DFT-PBEsol predicts that v_Pd⁰ (site 1 of 2) in TiFePd4 in #65 (36-atom cell) has a density of states N(E) averaged over approximately EF ± 0.4 eV of 0.782 states/eV per atom, a spin polarization ratio near the Fermi energy of -43.88 %, a total spin magnetic moment of the cell of 15.21 μ_B and a largest local magnetic moment (spin contribution) of 2.668 μ_B.

DFT-r2SCAN gives Ta_Ti (next to 6 Ga, 2 Ti and 4 Zn) in Ti5Zn2Ga5 in #12 (6.67% Ta) a density of states N(E) averaged over approximately EF ± 0.4 eV of 0.534 states/eV per atom.

OFR2 predicts that Hf substituting for Ta in TaNb2Rh3 in P4/mmm (1 in 4) has a density of states N(E) averaged over approximately EF ± 0.4 eV of 0.834 states/eV per atom.

DFT-PBEsol gives Na_Ti (6-fold site) in TiO in #189 (1 in 18) a density of states N(E) averaged over approximately EF ± 0.4 eV of 0.219 states/eV per atom.

OFR2 predicts that Rh2CuAl8 in #12 has a density of states N(E) averaged over approximately EF ± 0.4 eV of 0.297 states/eV per atom.

r2SCAN+D3(BJ) gives Ti5NbAl6 in #71 a density of states N(E) averaged over approximately EF ± 0.4 eV of 0.710 states/eV per atom.

DFT-HSE06 gives YbNi4As2 in P42/mnm a density of states N(E) averaged over approximately EF ± 0.4 eV of 0.535 states/eV per atom.

DFT-PBEsol gives Va_Hf⁰ (next to 3 Hf, 1 Mo and 12 V) in Hf3V8Mo in #8 (36-atom cell) (remark: doubtful: it relaxed to a cell whose proportions differ from the given one's by over 8%) a density of states N(E) averaged over approximately EF ± 0.4 eV of 1.404 states/eV per atom.

HISS gives Sn_i⁰ in CaLaInSn in #216 (32-atom cell) a density of states N(E) averaged over approximately EF ± 0.4 eV of 0.481 states/eV per atom.

DFT-HSE06 predicts that K substituting for Ti in γ-TiAl in P4/mmm (1 in 16) has a density of states N(E) averaged over approximately EF ± 0.4 eV of 0.580 states/eV per atom.

DFT-r2SCAN predicts that Re_Mn in Mn3Pt in #221 (1 in 24) (remark: doubtful) has a density of states N(E) averaged over approximately EF ± 0.4 eV of 0.892 states/eV per atom, a spin polarization ratio near the Fermi energy of 7.45 % and a largest local magnetic moment (spin contribution) of 3.534 μ_B.

BEEF-vdW gives S_Se (site 1 of 2) in Y5PtSe4 in #69 (1 in 12) a density of states N(E) averaged over approximately EF ± 0.4 eV of 0.564 states/eV per atom.

DFT-PBEsol predicts that Sn2Si5C in #6 has a density of states N(E) averaged over approximately EF ± 0.4 eV of 0.275 states/eV per atom.

DFT-PBEsol gives WC-type RuB a density of states N(E) averaged over approximately EF ± 0.4 eV of 0.298 states/eV per atom.

BEEF-vdW gives TiRhZn in #164 a density of states N(E) averaged over approximately EF ± 0.4 eV of 0.615 states/eV per atom.

HISS predicts that HfTaNbN3 in #156 has a density of states N(E) averaged over approximately EF ± 0.4 eV of 0.211 states/eV per atom.

LDA (VWN) gives Pd_Co (site 4 of 7) in Co7NiCu4 in #156 (14.3% Pd) a density of states N(E) averaged over approximately EF ± 0.4 eV of 0.844 states/eV per atom, a spin polarization ratio near the Fermi energy of -45.62 %, a total spin magnetic moment of the cell of 10.3 μ_B and a largest local magnetic moment (spin contribution) of 1.748 μ_B.

DFT-PBEsol predicts that Pb substituting for Rh in CsCl-type RhIn in Pm-3m (1 in 16) has a density of states N(E) averaged over approximately EF ± 0.4 eV of 0.520 states/eV per atom.

DFT-PBEsol gives Nb_Ti in TiNiGe in #129 (1 in 8) a density of states N(E) averaged over approximately EF ± 0.4 eV of 0.595 states/eV per atom.

DFT-r2SCAN predicts that Zn substituting for Au (site 2 of 4) in Au4AgCu2Sn5 in P3m1 (1 in 12) has a density of states N(E) averaged over approximately EF ± 0.4 eV of 0.370 states/eV per atom.

DFT-r2SCAN predicts that Zn_Ag (6-fold site) in BaAg2Bi2 in #2 (1 in 12) has a density of states N(E) averaged over approximately EF ± 0.4 eV of 0.269 states/eV per atom.

DFT-HSE06 predicts that W_Ti in Ti6N in #12 (1 in 24) has a density of states N(E) averaged over approximately EF ± 0.4 eV of 0.515 states/eV per atom.

DFT-PBEsol gives Ni_Ag in CaAgZnSi2 in #119 (1 in 5) a density of states N(E) averaged over approximately EF ± 0.4 eV of 0.231 states/eV per atom.

DFT-r2SCAN predicts that LaNiO3 in R-3c has a density of states N(E) averaged over approximately EF ± 0.4 eV of 0.275 states/eV per atom.